Computed values

| formula | space group | functional | result |
|---|---|---|---|
| MnTl$_{2}$Cl$_{6}$ | No. 225 | r²SCAN+U+rVV10 | sizes of spin moments (with spin-orbit coupling, Mn) 3.12 μB |
| WGd$_{3}$B$_{7}$ | No. 63 | r2SCAN | sizes of spin moments (with spin-orbit coupling, Gd) 7.00 μB |
| Ba5IrIn | C2/c | r2SCAN | sizes of spin moments (with spin-orbit coupling, In) 0.24 μB |
| Pt$_{3}$Co | No. 25 | r2SCAN | sizes of spin moments (with spin-orbit coupling, Co) 2.30 μB; sizes of spin moments (with spin-orbit coupling, Pt) 0.31 μB; net spin moment (with spin-orbit coupling) 3.13 μB per formula unit |